First-principles data

When a nearest-neighbor Al_Si–Si_N pair in beta-N4Si3 (at the N site with 3 Si neighbors (average distance 1.74 Å), spin moment 1 μB in the -1 charge state and 0 μB in the -2 charge state) is calculated with r²SCAN (remark: one charge is never the lowest (negative U); the pair isn't bound at some charges; such energies were too low in their lab check), the photon energy of vertical emission on electron capture at charge -1, if radiative is 1.12 eV, the vertical photoionisation energy for electron release from charge state -2 is 3.10 eV, the vertical transition energy for radiative hole capture, initial charge state -2 is 1.88 eV and the vertical optical transition energy for hole ionization at q = -1 is 3.87 eV. We ran DD-r²SCAN on a nearest-neighbor La_Al–Zn_Al pair in alpha-Al2O3 (lowest-energy configuration for each charge state) (remark: the supercell may bias an open shell's anisotropy; not checked against measurements) and found that its algebraically smallest eigenvalue of P_ij, the elastic dipole tensor, in the 0 charge state (positive if the crystal expands) is 28.5 eV, its intermediate eigenvalue of the elastic dipole tensor in charge state 0 (positive for lattice expansion) is 39.4 eV and its largest eigenvalue of the defect force-dipole tensor at charge 0 (positive when the defect expands the lattice) is 48.8 eV. When an individual Au atom on the (100) surface of Pd is calculated with GGA-PBEsol (remark: the same calculation in r2SCAN+rVV10 missed its lab check on barriers), the ΔE_hop, easy direction is 0.705 eV and the exchange-mechanism migration barrier of the adatom at the surface is 0.984 eV. We ran ωB97X-D3(BJ) on the transition state for the gas-phase protolysis reaction PtF6 + HCl → PtClF5 + HF (triplet channel, reaction step 1 of 2) and found that its imaginary-mode wavenumber (magnitude) is 203 1/cm, its Hirshfeld charge of the first reactant fragment is -0.13 e and its N_α − N_β on the first reactant fragment is 1.82. When the aqueous cleavage of the Si-O bond of Si(CH3)2-O in the ring Si(CH3)2O(SiH2O)2 (a cluster model of a low-k organosilicate) by HF with H3O⁺ (3 more waters included explicitly, 1 mol dm⁻³ etchant with its components already associated, proceeds directly with no adduct) is calculated with PBE0-D3(BJ)/SMD//B3LYP-D4 (remark: this method missed its lab check), the Gibbs free energy of association of the separated reactants into the reactant complex at 25 °C is 30.6 kJ mol⁻¹, the ΔG(25 °C) for separated reactants → TS (Si–O cleavage with Si–F formation and 3 H transfers) is 88.3 kJ mol⁻¹ and the ΔG of the product complex vs. separated reactants (25 °C) is 0.4 kJ mol⁻¹. We ran r²SCAN on wurtzite GaN with Be on 8.33% of the cation sites and Hf on 8.33% of the cation sites (stress-free, one quasi-random Ga40Be4Hf4N48 cell) (remark: not checked against measurements) and found that its unit-cell edge length a is 3.192 Å and its c lattice parameter is 5.158 Å. We ran DD-r²SCAN on O_i in hexagonal La2O3 (P-3m1) (M_tot = 1 μ_B at q = +1, M_tot = 0 μ_B at q = 0) (remark: one charge is never the lowest (negative U)) and found that its mass-weighted displacement ΔQ between charge states +1 and 0 is 3.71 amu^½ Å and its largest single-atom relaxation between charge states +1 and 0 is 0.18 Å. We ran r²SCAN on HSE06 geometries on a nearest-neighbor N_P–P_In pair in InP (charge +1, spin 1/2, about C3v symmetry, nucleus: P with 3 P at 2.26 Å, part of the defect, 3.23 Å from the atom with the most spin) (remark: this charge is never the stable one) and found that its atomic spin population (Voronoi partitioning) is 0.053 electrons. We ran r²SCAN+rVV10 on a Pca2_1 HfO2(001) ferroelectric capacitor with Co-terminated CoSi2(001) electrodes under short-circuit boundary conditions (8-cation-plane slab, CoSi2 in the fluorite structure epitaxially strained to the slab, atomically abrupt contacts, no domain walls, zero of polarization at cubic fluorite) (remark: this method missed its lab check; the electrode is strained by up to 5.6%; includes any change in the interface's bonding) and found that its ferroelectric modulation of the electron barrier height (polarisation away from minus towards the electrode) is -1.65 eV and its screening length λ_eff is -0.102 Å. We ran LAK on r²SCAN geometries on an O atom (bonded to 2 In and 2 Ga at 1.93 to 2.22 Å) in amorphous In-Ga-O with In:Ga = 2:1 (quenched, defect-free, sample ID 3) (remark: such values missed their lab check; a learned potential made the glass) and found that its electric quadrupole coupling constant C_Q of the O-17 nucleus is -2.18 MHz. When a surface O atom (bonded to H and Si, and to Ni of the adsorbate; donating an H bond to O; 0.3 Å below the adsorbate-free surface's top heavy atom) beside the adsorbed product of the step O-Ni(C5H5)* + HCOOH → O-Ni(O2CH)* + CpH (earlier: NiCp2 binds at O-H and loses Cp as CpH) on hydroxylated α-cristobalite SiO2(101) (single silanols, 4.9 OH/nm²) (areal coverage of 0.61 per square nanometer) is calculated with r²SCAN ΔSCF on r²SCAN+rVV10 geometries (remark: its lab check passed, but had no case like this; the product may have lower forms), the O 1s core-level binding energy (CLBE, from the surface's pre-adsorption vacuum level, aligned to one measured peak) is 539.33 eV, the O 1s binding energy shift relative to the substrate peak is 1.36 eV, the initial-state contribution to the O 1s core-level shift relative to the substrate peak is 1.21 eV and the final-state contribution to the O 1s core-level shift relative to the substrate peak is 0.15 eV. We ran r²SCAN on interstitial Li at the As core of the Lomer edge dislocation in GaAs (F-43m) (Burgers vector 1/2⟨110⟩, line along ⟨110⟩, glide plane (001), core structure: 5/7 ring, one defect per 16.0 Å of line) (remark: the crystal between the cell's cores is strongly sheared) and found that its nearest-neighbor distance of Li at the dislocation core, charge state +1 is 2.46 Å, its Löwdin charge on Li at the dislocation core in charge state +1 is 0.75 e, its lowest-energy site to core center distance (q = +1) is 8.6 Å and its percentage excess in Voronoi volume, in the pristine core, at its preferred site in charge state +1 is 2.3 %. We ran PBEsol ΔSCF on r²SCAN+rVV10 geometries on a Si atom (bonded to 2 C and Cl, and to O of the surface) of intact adsorbed SiMe2Cl2 on hydroxylated monoclinic HfO2(-111) surface (2.3 terminal OH/nm², 2.3 bridging OH/nm²) (areal coverage of 0.76 per square nanometer) (remark: its lab check passed, but had no case like this; partly dissociated, with a bond stretched by over 18%; at best metastable, as a reacted form is lower) and found that its Si 2p3/2 core-level binding energy (CLBE, from the surface's pre-adsorption vacuum level, aligned to one measured peak) is 107.04 eV. When a nearest-neighbor Al_B–Al_B pair in h-BN (P6_3/mmc) (at the measured lattice, charge +1, spin 1/2, about C2 symmetry, nucleus: B with 3 N at 1.43 to 1.45 Å, 3.7 Å from the atom with the most spin, mean of 2 alike) is calculated with HSE (remark: in a test radical the isotropic part was over 25% off the all-electron value), the a_iso(¹¹B) is 0.73 MHz and the A_dip(¹¹B) (A∥ = A_iso + 2A_dip) is 0.70 MHz. When amorphous Ga-Zn-O with Ga:Zn = 1:1 (quenched, defect-free, sample ID 8) is calculated with LAK ΔSCF on r²SCAN geometries (remark: such values missed their lab check; a learned potential made the glass), the change in the mean core-level separation E_b(O 1s) − E_b(Ga 2p) compared with the β-Ga2O3 crystal is -0.17 eV and the change in the average core-level separation E_b(O 1s) − E_b(Zn 2p) compared with the ZnO crystal is -0.17 eV. We ran r²SCAN on ZnO (P63mc) (wurtzite structure, in uniaxial strain normal to (10-10), lateral lattice held) and found that its volume change at 16.5% tensile strain is 16.5 %, its volume change at 18% tensile strain is 18.0 % and its volume change at 21% tensile strain is 21.0 %. When Rh_Mg in MgO (charge -1, spin 1, about Oh symmetry, nucleus: Rh with 6 O at 2.28 Å, part of the defect and with the most spin) is calculated with r²SCAN on HSE06 geometries, the atomic spin population (Voronoi partitioning) is 1.616 electrons. When a C atom (in C2H3O2; bonded to 2 O and C) of reacted acetic acid (split into C2H3O2 (on Al) and H (on O)) on AlN(0001), with OH on three in four of the top Al atoms and H2O on the rest (coverage 1.00 per nm²) is calculated with r²SCAN+rVV10 (remark: the slab has an unscreened polarization field; the surface is metastable, as it has a lower form; other products may be lower), the min. C-O bond distance is 1.24 Å, the longest C–O bond is 1.29 Å, the C-C bond distance is 1.49 Å and the Δz above the uppermost heavy atom of the adsorbate-free surface is 1.2 Å. When an Al atom (in C2H6Al; bonded to 2 C, and to 3 Cu of the surface) of the adsorbed product of the step AlHMe2 → AlMe2* + H* on bare Cu(111) slab (areal coverage of 1.14 per square nanometer) is calculated with RPBE ΔSCF on r²SCAN+rVV10 geometries (remark: not checked against measurements; the product may have lower forms), the core-level Al 2p3/2 binding-energy shift (relative to Al bonded to H and 2 C in gaseous AlHMe2, after adding the adsorbate-free surface's work function) is -2.62 eV. When a surface N atom (bonded to 3 Ga, and to C of the adsorbate; 0.1 Å below the adsorbate-free surface's top heavy atom) beside intact adsorbed CoCp(CO)2 on clean (10-10) surface of GaN (areal coverage of 1.01 per square nanometer) is calculated with PBEsol ΔSCF on r²SCAN+rVV10 geometries (remark: its lab check passed, but had no case like this), the N 1s core-level binding energy (CLBE, from the surface's pre-adsorption vacuum level, aligned to one measured peak) is 402.91 eV and the N 1s binding energy shift relative to the substrate peak is 0.83 eV. When an O atom (bonded to 3 Co of the surface) of the adsorbed product of the step OMe* → O* + CH3* (earlier: OMe is adsorbed alone) on bare Co(0001) (coverage 1.19 per nm²) is calculated with r²SCAN ΔSCF on r²SCAN+rVV10 geometries (remark: the product may have lower forms), the O 1s binding energy (referenced to the Fermi level, calibrated to one measured line) is 529.12 eV. When vacancy-mediated hafnium diffusion in NV (P-6m2) (substituting for V, as a complex with a vacant V site) is calculated with PBEsol on r²SCAN geometries (remark: the same calculation in r2SCAN missed its lab check; a structure wasn't relaxed in its final electronic state), the Q at fixed vacancy concentration is 2.08 eV. We ran PBE0-D3(BJ) on r²SCAN+rVV10 geometries on the reaction In-O + NH3 → In-NH2 + H-O of one molecule with one In-O bond in amorphous phase of InGaZnO4 (lowest obtained in a survey of bonds of the same type) (remark: the same calculation in r2SCAN+rVV10 missed its lab check on reaction energies; a learned potential made the glass; the search is unsure in glasses with a metal; the attacked bond doesn't fully break; includes a lasting rearrangement of the glass) and found that its product-state energy with the free molecule plus empty glass as the zero of energy (negative = more stable) is -0.15 eV. When HfO2 (polar orthorhombic, No. 29) doped with Al and Nb on 6.25% and 6.25% of the cation sites respectively (polar-phase (001) in-plane lattice, ε_∥ = +2%, this phase in its lowest-energy epitaxial orientation, single quasirandom Hf28Al2Nb2O64 supercell) is calculated with r²SCAN+rVV10 (remark: not checked against measurements), the relative energy ΔE (vs. monoclinic film) is 57.9 meV per formula unit.